{"formula": "Ge3Si", "sg": "P-6m2", "case": "+3% uniaxial strain along [0001]", "xc": "PBEsol", "lowest zone-centre optic mode frequency (negative when imaginary) [cm-1]": 52.51}
{"formula": "cubic SnTiBa2O6", "sg": "Fm-3m", "case": "at a pressure of 2 GPa", "xc": "rigid-ion Morse (force field)", "lowest zone-centre optic mode frequency (negative when imaginary) [cm-1]": 127.7}
{"formula": "rhombohedral SnGeSTe", "sg": "R3m", "case": "-3.6% (0001) biaxial strain", "xc": "PBEsol", "lowest zone-centre optic mode frequency (negative when imaginary) [cm-1]": 71.17}
{"formula": "rhombohedral Mo3N2", "sg": "R3m", "xc": "PET-OMat-S (machine-learned potential)", "lowest zone-centre optic mode frequency (negative when imaginary) [cm-1]": 67.24}
{"formula": "BN", "sg": "P63/mmc", "case": "+1% biaxial strain in the (0001) plane", "xc": "GFN1-xTB (tight binding)", "lowest zone-centre optic mode frequency (negative when imaginary) [cm-1]": 19.30}
{"formula": "SiC", "sg": "Amm2", "case": "+3% biaxial strain in the (001) plane", "xc": "Tersoff (force field)", "lowest zone-centre optic mode frequency (negative when imaginary) [cm-1]": 273.8}
{"formula": "cubic SnBaO3", "sg": "Pm-3m", "case": "uniaxially strained by -1.5% along [110]", "xc": "PET-OMat-S (machine-learned potential)", "lowest zone-centre optic mode frequency (negative when imaginary) [cm-1]": 115.4}
{"formula": "hexagonal WSi2", "sg": "P6222", "case": "-3.6% biaxial strain in the (0001) plane", "xc": "PET-OMat-S (machine-learned potential)", "lowest zone-centre optic mode frequency (negative when imaginary) [cm-1]": 147.7}
{"formula": "hcp Cu", "sg": "P63/mmc", "case": "+2% (11-20) biaxial strain", "xc": "PBEsol", "lowest zone-centre optic mode frequency (negative when imaginary) [cm-1]": 96.03}
{"formula": "monoclinic Pb2AsTaS6", "sg": "C2/m", "xc": "SevenNet-l3i5 (machine-learned potential)", "lowest zone-centre optic mode frequency (negative when imaginary) [cm-1]": -123.9}
{"formula": "orthorhombic Al3PAsSb", "sg": "Imm2", "xc": "rev-vdW-DF2", "lowest zone-centre optic mode frequency (negative when imaginary) [cm-1]": 72.95}
{"formula": "cubic Ir4ScLiO8", "sg": "F-43m", "xc": "MACE-MPA-0 (machine-learned potential)", "lowest zone-centre optic mode frequency (negative when imaginary) [cm-1]": 80.69}